Q: What does MACE-MPA-0 (machine-learned potential) give for orthorhombic ordered Ta0.5Nb0.5P (space group Pmm2) (uniaxial strain ∥ [010]: -1%)?
A: The cell volume per atom is 15 Å3/atom.

Q: What does MACE-MPA-0 (machine-learned potential) give for Ru2CSi (space group P21)?
A: The cell volume per atom is 12 Å3/atom.